Simulation summary

dissociation of adsorbed SiHN(CH3)2 into SiN(CH3)2* and H* on Si-terminated Mo5Si3(110) by rev-vdW-DF2 (remark: this method missed its lab check) → activation energy from the adsorbed reactant 0.49 eV
amorphous SiO2 with 4.1 OH/nm², reaction O-[C4H12NSi]* + Ti(NMe2)4 → O-Ti(NMe2)3* + [C4H12NSi]NMe2 (Ti(NMe2)4 = tetrakis(dimethylamido)titanium) at a full inhibitor layer of bis(dimethylamino)dimethylsilane (bound by SiMe2(NMe2)2 + H* → SiC4H12N* + C2H7N; 2.1 per nm²), less one molecule per cell,, surface cell area 1.45 nm² by HSE06-D3(BJ)//r2SCAN+rVV10 (remark: not checked against measurements; a higher saddle may lie on the way; an unconfirmed saddle; one patch of a glass that a learned potential made; the reference layer relaxed to a lower form; the slab has a lower form) → apparent activation energy relative to the separated reactants 0.85 eV, ΔE‡ (from the adsorbed state) 1.67 eV
dissociation of adsorbed SiH2I into SiH2* and I* on Si-terminated NiSi2(111) by RPBE//rev-vdW-DF2 (remark: not checked against measurements) → reaction energy E_rxn, non-interacting separate adsorbates -0.06 eV
wz-GaN with a cation-site Sc concentration of 25%, (0001) film, +1% epitaxial strain, one Ga36Sc12N48 SQS supercell by r2SCAN (remark: not checked against measurements) → squared thickness-mode coupling factor k_t² 9.2 %
ferroelectric orthorhombic zirconium(IV) oxide, Cu-on-Zr substitution by r2SCAN with HSE06 band edges (remark: such peaks were too low in GaN; this method missed its lab check on levels) → free-to-bound emission peak (radiative electron capture, initial q = -1) 2.75 eV
Hf(NMe2)4 adsorbed on hydroxylated monoclinic HfO2(-111), with 2.3 terminal OH, 2.3 bridging OH and 2.3 H2O per nm², coverage 0.76 per nm², reacted: split into HfC6H19N3 (with H from the surface, on Hf and O) and C2H7N (with H from the surface, unbound), 1 Hf-N bond opened by rev-vdW-DF2//r2SCAN+rVV10 (remark: not checked against measurements; other products may be lower) → reaction energy for chemisorption from the gas, with reaction at the surface (negative = exothermic) -3.44 eV
Sc-doped wurtzite GaN with Sc on 16.7% of cation sites, confined to alternate (0001) planes, stress-free conditions, Ga40Sc8N48 computational cell, concerted polarization reversal of the whole cell via the layered hexagonal geometry by HSE06 on r2SCAN+rVV10 geometries → computed energy band gap (at the transition state) 2.5 eV
Co at the Σ9 (114)[1-10] symmetric tilt grain boundary in fcc Cu, substituting for Cu, 3.69 solute atoms per nm² by r2SCAN + Landauer transport (remark: this method missed its lab check on pure metals' clean boundaries; a lower structure may exist; the solute hardly binds there; the solute's site lies off the boundary plane; the functionals differ widely on the added resistance; what a magnetic solute adds depends strongly on the functional; may not be converged) → solute-induced increase in specific grain boundary resistance 0.070 fΩ m², specific resistance (resistance × area) 0.188 fΩ m², mean electron reflection probability 17.6 %, Landauer conductance per unit area 0.9338 ×10¹⁵ S/m²
isolated slab with 16 metal-atom layers built from bulk P42/nmc Hf0.5Zr0.5O2 in the (100) orientation, Miller indices referred to a 3.6 × 3.6 × 5.2 Å cell, alternating Hf and Zr planes, clean surface by r2SCAN+rVV10 (remark: not checked against measurements; the k-mesh can miss a band edge) → electron affinity E_vac − EC (bulk EC, avg. of both faces) 1.39 eV
vacancy-compensated Co-doped Pca2₁ ZrO2, Co on 9.38% of cation sites and vacancies on 4.69% of O sites, zero external stress, random alloy modelled by one Zr29Co3O61 SQS by PBEsol (remark: the gap is narrow, which makes responses unsure) → εr^S (static, mean) 25.1, static dielectric tensor component ε11 at fixed strain, with 1 along the long axis a 22.7, static relative permittivity εr along the b axis at constant strain 25.8, static dielectric tensor component ε33 at fixed strain, with 3 along the polar axis c 26.8
gas-phase dissociative ionization e⁻ + dmp → CH2NMe2 + C2H4⁺ + 2 e⁻, parent molecule: 3-dimethylaminopropyl radical by B2GP-PLYP-D3(BJ)//ωB97X-D3(BJ) (remark: not checked against measurements) → 0 K thermochemical threshold energy 10.85 eV
a-InGaZnO4 at a low density of 4.75 g/cm³, O atom (neighbours Ga at 1.84 Å (which has 3 O), Zn at 1.87 Å (4 O), Zn at 1.92 Å (4 O); 2.97 Å from the defect) at an O vacancy holding one H (charge -1; as H on metal; the missing O was bonded to 1 Ga and 3 Zn; nearest metals Ga at 1.7 Å, Zn at 1.8 Å, Zn at 2.1 Å, Ga at 3.7 Å and In at 3.7 Å) by HSE06 on r2SCAN geometries (remark: such values missed their lab check; a learned potential made the glass; it may ionize in a larger cell; metals trap two of the electrons, and in HSE06 such forms are almost never as stable as charge +1) → electric quadrupole coupling constant C_Q of the O-17 nucleus 5.20 MHz, quadrupolar asymmetry parameter ηQ 0.39